Calculated properties

According to B3LYP-D4/C-PCM with no outer waters, aqueous [TaO(C3H2O4)(OH)2(H2O)]⁻ (distorted octahedral, singlet, ligand bound by 2 carboxyl O; ligand, in any protonation state: malonate) has a bond length from Ta to the ligand's carboxyl O of 2.104 Å, a bond length from Ta to oxo of 1.764 Å, a bond length from Ta to hydroxide of 1.966 Å and a bond length from Ta to water of 2.427 Å.
At the B3LYP-D4/C-PCM with no outer waters level, [Ta(C2H3O2)(OH)4(H2O)] in water (octahedral, singlet, ligand bound by 1 carboxyl O; ligand, in any protonation state: acetate) shows a bond length from Ta to the ligand's carboxyl O of 2.101 Å, a shortest bond length from Ta to hydroxide of 1.921 Å, a longest bond length from Ta to hydroxide of 1.949 Å and a bond length from Ta to water of 2.272 Å.